| Formula | Symmetry | Functional | Calculated energy gap [eV] |
|---|---|---|---|
| MgPo | F-43m | PBEsol+SOC | 0.34 |